| Formula | Space group | Case | Method | Remark | Result |
|---|---|---|---|---|---|
| W | Im-3m | ordered alloy with Y on 1 of 16 W sites, neutral W15Y cell of symmetry Pm-3m, in tension along [100], other stresses relaxed | DFT (r2SCAN) | - | true stress at 15% elongation 28.0 GPa; true stress at 17.5% elongation 27.4 GPa |
| indium arsenide | F4̄3m | in uniaxial strain normal to (100), lateral lattice held | DFT (PBEsol) | - | true stress at 1.2% elongation 0.93 GPa; true stress at 3% elongation 2.28 GPa; true stress at 6% elongation 4.38 GPa; true stress at 9% elongation 6.29 GPa; true stress at 12% elongation 8.01 GPa; true stress at 15% elongation 9.54 GPa |
| ruthenium | Fm3̄m | under a constant hydrostatic tension of 2 GPa, in tension along [100], other stresses relaxed, stress and strain counted from the hydrostatic state | DFT (r2SCAN) | past the first instability in r2SCAN | true stress at 7.5% elongation 23.9 GPa; true stress at 10% elongation 30.7 GPa; true stress at 12.5% elongation 36.7 GPa; true stress at 15% elongation 41.6 GPa; true stress at 17.5% elongation 45.1 GPa; true stress at 20% elongation 47.1 GPa |
| zirconium diboride | P6/mmm | AlB2-type structure, in tension along [0001], other stresses relaxed | RPBE | - | true stress at 30% elongation 51.3 GPa; true stress at 32.5% elongation 51.2 GPa; true stress at 35% elongation 50.7 GPa; true stress at 37.5% elongation 49.8 GPa |
| beryllium telluride | F4̄3m | in tension along [110], other stresses relaxed | DFT (PBEsol) | - | true stress at 1% elongation 1.01 GPa; true stress at 2.5% elongation 2.42 GPa; true stress at 5% elongation 4.49 GPa; true stress at 7.5% elongation 6.27 GPa; true stress at 10% elongation 7.77 GPa; true stress at 12.5% elongation 9.01 GPa |
| ruthenium monosilicide | Pm3̄m | under a constant hydrostatic pressure of 4 GPa, in tension along [111], other stresses relaxed, stress and strain counted from the hydrostatic state | DFT (r2SCAN) | past the first instability in r2SCAN | true stress at 25% elongation 23.4 GPa; true stress at 27.5% elongation 23.2 GPa; true stress at 30% elongation 23.0 GPa; true stress at 32.5% elongation 22.7 GPa |
| hafnium oxide | Pca2₁ | polar orthorhombic structure, axes b < c < a, in tension along [001], other stresses relaxed | RPBE | - | true stress at 1% elongation 3.26 GPa; true stress at 2.5% elongation 8.06 GPa; true stress at 3.8% elongation 11.8 GPa; true stress at 4.4% elongation 13.6 GPa; true stress at 5% elongation 15.0 GPa |
| silicon carbide | F4̄3m | in uniaxial strain normal to (100), lateral lattice held | DFT (r2SCAN) | - | true stress at 18% elongation 64.0 GPa; true stress at 21% elongation 72.1 GPa; true stress at 24% elongation 79.3 GPa; true stress at 27% elongation 85.5 GPa; true stress at 30% elongation 90.8 GPa |
| indium phosphide | F4̄3m | ordered substitutional alloy with Mn occupying 1/8 of the In sites, neutral In7MnP8 cell of symmetry F-43m, in tension along [111], other stresses relaxed | DFT (PBEsol) | - | true stress at 15% elongation 12.2 GPa; true stress at 17.5% elongation 13.0 GPa; true stress at 19.1% elongation 13.2 GPa; true stress at 20% elongation 13.2 GPa; true stress at 21.2% elongation 12.9 GPa; true stress at 22.5% elongation 12.4 GPa |
| titanium diboride | P6/mmm | AlB2-type structure, in tension along [2-1-10], other stresses relaxed | DFT (r2SCAN) | past the first instability in r2SCAN | true stress at 20% elongation 71.9 GPa; true stress at 22.5% elongation 74.0 GPa; true stress at 25% elongation 75.0 GPa; true stress at 27.5% elongation 74.8 GPa; true stress at 30% elongation 73.9 GPa; true stress at 32.5% elongation 72.1 GPa |
| gallium arsenide | F4̄3m | ordered substitutional alloy with Mn occupying 1/8 of the Ga sites, neutral Ga7MnAs8 cell of symmetry F-43m, in tension along [111], other stresses relaxed | DFT (r2SCAN) | - | true stress at 15% elongation 12.5 GPa; true stress at 16.6% elongation 12.6 GPa; true stress at 17.5% elongation 12.5 GPa; true stress at 18.8% elongation 12.2 GPa; true stress at 20% elongation 8.41 GPa |
| FeAl | Pm-3m | in tension along [111], other stresses relaxed | RPBE | past the first instability in r2SCAN | true stress at 17.5% elongation 25.5 GPa; true stress at 20% elongation 25.8 GPa; true stress at 22.5% elongation 26.1 GPa; true stress at 25% elongation 26.1 GPa; true stress at 27.5% elongation 26.0 GPa; true stress at 30% elongation 25.7 GPa |